Crystal & Space group & Functional & Result \\
\hline
orthorhombic Y$_3$Rh$_2$Si$_2$ & No. 57 & r²SCAN & magnetisation 0.051 T; spin polarisation at Fermi level 7 % \\
tetragonal AgPuTe$_2$ & No. 113 & r²SCAN+rVV10 & magnetisation 0.48 T \\
trigonal BaPtOsO$_6$ & No. 149 & r²SCAN & magnetisation 0.17 T; spin polarisation at Fermi level 100 % \\
rhombohedral SrAgF$_6$ & No. 166 & r²SCAN & magnetisation 0.11 T; spin polarisation at Fermi level 100 % \\
Ni3RhPt2 & P4/mmm & r²SCAN & magnetisation 0.67 T; spin polarisation at Fermi level -59 % \\
tetragonal SrCa$_8$Mg$_4$ & No. 139 & r²SCAN & magnetisation 0.012 T; spin polarisation at Fermi level 2 % \\
PbPaWO6 & P-31c & r²SCAN & magnetisation 0.083 T \\
Fe2Ni8As & C2/m & r²SCAN & magnetisation 1.03 T; spin polarisation at Fermi level -49 % \\